Calculated properties

Within r²SCAN+rVV10, a slab model of the orthorhombic Pbcn ZrO2 (111) surface (free-standing, 2 cation layers) (Miller indices referred to a 5.0 × 5.6 × 5.2 Å cell, clean surface) (remark: not checked against measurements; the Pbcn crystal isn't quite a minimum; it may have no barrier to the lower form; only metastable) is found to have a cation-plane spacing d(1–2), numbered from the outermost plane, mean of top and bottom of 3.049 Å. a free-standing (001) slab of polar orthorhombic (Pca21) Hf0.5Zr0.5O2 with 6 cation layers (c is the polar axis, cation planes alternate between Hf and Zr, top and bottom surfaces each gain 2 HF per cell (26 Å²), face names follow the as-cut polarization) was studied in r²SCAN+rVV10 (remark: not checked against measurements; the film left that phase as it relaxed, and what it became depends on the search), where its cation interlayer distance d_1,2, counted from the positive polar face equals 2.796 Å, its cation interlayer distance d_2,3, counted from the positive polar face equals 2.331 Å, its cation interlayer distance d_3,4, counted from the positive polar face equals 2.817 Å, its cation interlayer distance d_4,5, counted from the positive polar face equals 2.332 Å and its cation interlayer distance d_5,6, counted from the positive polar face equals 2.797 Å.